Computed values

PBE0-D3(BJ) predicts that the gas-phase reaction SiF3(dmae) → SiF3 + dmae (dmae: 2-dimethylaminoethoxo) has a Si-O distance to the leaving ligand in the reactant of 1.640 Å, a Si-N distance to the leaving ligand in the reactant of 2.206 Å, a total Wiberg-Mayer bond order to the leaving ligand of 1.07, a Bader charge on the leaving ligand in the reactant of -0.73 e and an electronic dissociation energy to unrelaxed fragments of 589 kJ/mol.

PBE0-D3(BJ) predicts that the gas-phase reaction Si(NEt2)(OMe)3 → Si(NEt2)(OMe)2 + OMe has a Si-O distance to the leaving ligand in the reactant of 1.636 Å, a total Wiberg-Mayer bond order to the leaving ligand of 0.74, a relaxed force constant of the bond that breaks of 468 N/m, a Bader charge on the leaving ligand in the reactant of -0.83 e and an electronic dissociation energy to unrelaxed fragments of 508 kJ/mol.

PBE0-D3(BJ) predicts that the gas-phase reaction Si(OMe)3(OPh) → Si(OMe)3 + OPh has a Si-O distance to the leaving ligand in the reactant of 1.636 Å, a total Wiberg-Mayer bond order to the leaving ligand of 0.73, a relaxed force constant of the bond that breaks of 457 N/m, a Bader charge on the leaving ligand in the reactant of -0.83 e and an electronic dissociation energy to unrelaxed fragments of 471 kJ/mol.